Calculated properties

We ran AM05 on Mn₄CoPtNi₄ (P4/m) (remark: not the ground state) and found that its density of states within about 0.2 eV of the Fermi level is 1.048 states/eV per atom, its spin polarisation near the Fermi level is 33.06 % and its largest spin moment on one atom is 3.024 μB. When VPt₂Se₃Te₃ (Cm) is calculated with rev-vdW-DF2, the density of states within about 0.2 eV of the Fermi level is 0.524 states/eV per atom, the spin polarisation near the Fermi level is 56.71 % and the largest spin moment on one atom is 1.556 μB. We ran HLE17 on CsTaCl₃ (P6₃/mmc) (remark: doubtful: a missing or small moment may come from starting with too little spin, or none) and found that its density of states within about 0.2 eV of the Fermi level is 0.364 states/eV per atom. When IrPd₂Ge₄ (P-1) is calculated with r²SCAN, the density of states within about 0.2 eV of the Fermi level is 0.301 states/eV per atom. We ran r2SCAN+D3(BJ)-ATM on V₅Al₂C₃ (R-3m) (+4.5% [1-100]/[11-20] shear strain) and found that its density of states within about 0.2 eV of the Fermi level is 0.497 states/eV per atom. We ran r2SCAN-L on zirconium monotelluride (P-6m2) (-1.2% axial strain in the [11-20] direction) and found that its density of states within about 0.2 eV of the Fermi level is 0.158 states/eV per atom, its mean Fermi velocity is 2.552 10⁵ m/s, its energy relative to the unstrained cell is 1.065 meV/atom and its uniaxial stress, positive in tension is -1.149 GPa. We ran GGA-PBEsol on LiTiPt₆ (P4/mmm) and found that its density of states within about 0.2 eV of the Fermi level is 0.747 states/eV per atom. We ran r²SCAN on Mo4W5 (C2/m) (-2% biaxial strain in the (001) plane) and found that its density of states within about 0.2 eV of the Fermi level is 0.471 states/eV per atom, its energy relative to the unstrained cell is 23.35 meV/atom and its mean in-plane stress, positive in tension is -11.85 GPa. We ran LDA+SOC on TaSnS₂Se₂ (P-3m1) and found that its density of states within about 0.2 eV of the Fermi level is 0.404 states/eV per atom. We ran r²SCAN on molybdenum dioxide (C2/m) and found that its density of states within about 0.2 eV of the Fermi level is 0.236 states/eV per atom, its spin polarisation near the Fermi level is 100 %, its largest spin moment on one atom is 1.993 μB and its energy relative to the Pa-3 structure is -14.74 meV/atom. When 1T-PdSe2 (P-3m1) (+1.2% shear strain between [0001] and [1-100]) is calculated with r²SCAN, the density of states within about 0.2 eV of the Fermi level is 0.373 states/eV per atom, the mean Fermi velocity is 4.972 10⁵ m/s, the energy relative to the unstrained cell is 0.146 meV/atom and the shear stress is 0.153 GPa. We ran EV93 on AuAgBr₅ (C2/m) (-1.6% equibiaxial strain in (100)) and found that its density of states within about 0.2 eV of the Fermi level is 0.246 states/eV per atom. When Mg₄RuAu₃ (P4/mmm) is calculated with PBEsol+SOC, the density of states within about 0.2 eV of the Fermi level is 0.574 states/eV per atom. We ran LDA on Sr₂AuZn (P2₁/m) (same cell size and shape as Sr₂RhZn) and found that its density of states within about 0.2 eV of the Fermi level is 0.571 states/eV per atom. When YAl₂Ga₆ (P6/mmm) is calculated with GGA-PBEsol, the density of states within about 0.2 eV of the Fermi level is 0.400 states/eV per atom. When MnAg₂ (C2/m) (+1.5% equibiaxial strain in (010)) is calculated with GGA-PBEsol, the density of states within about 0.2 eV of the Fermi level is 0.583 states/eV per atom, the largest spin moment on one atom is 3.780 μB, the energy relative to the unstrained cell is 1.572 meV/atom and the mean in-plane stress, positive in tension is 0.923 GPa. When In₄N₂AsSb (P-4m2) (+0.5% axial strain in the [100] direction) is calculated with HSE, the density of states within about 0.2 eV of the Fermi level is 0.154 states/eV per atom. We ran rev-vdW-DF2 on Cu2CoSn (F-43m) (on the lattice of Au2CoSn) and found that its density of states within about 0.2 eV of the Fermi level is 0.970 states/eV per atom, its mean Fermi velocity is 3.118 10⁵ m/s, its spin polarisation near the Fermi level is -56.26 % and its largest spin moment on one atom is 1.264 μB. When rock salt tantalum carbide (Fm-3m) (+1.6% (001) biaxial strain, out-of-plane dimension fixed) is calculated with r²SCAN, the density of states within about 0.2 eV of the Fermi level is 0.307 states/eV per atom, the mean Fermi velocity is 9.866 10⁵ m/s, the energy relative to the unstrained cell is 14.98 meV/atom and the mean in-plane stress, positive in tension is 13.05 GPa. We ran GGA-PBEsol on NbMo₅ (P-3m1) and found that its density of states within about 0.2 eV of the Fermi level is 0.518 states/eV per atom, its shear modulus (Hill average) is 120.4 GPa, its Young's modulus (Hill average) is 313.8 GPa, its elastic constant C11 is 418.2 GPa, its elastic constant C12 is 176.2 GPa and its elastic constant C13 is 200.2 GPa. When MgNbRh₂ (Fm-3m) (same cell size and shape as MgNbFe₂) is calculated with MN15-L, the density of states within about 0.2 eV of the Fermi level is 0.787 states/eV per atom and the mean Fermi velocity is 2.835 10⁵ m/s. We ran SCAN on PdPtGe (P63mc) (+2.4% biaxial strain in the (0001) plane) and found that its density of states within about 0.2 eV of the Fermi level is 0.368 states/eV per atom. When body-centered tetragonal indium (+2% axial strain in the [001] direction) is calculated with HSE, the density of states within about 0.2 eV of the Fermi level is 0.370 states/eV per atom and the mean Fermi velocity is 17.89 10⁵ m/s. When Ti3Co2NiSi3 (Cm) is calculated with GAM, the density of states within about 0.2 eV of the Fermi level is 0.590 states/eV per atom.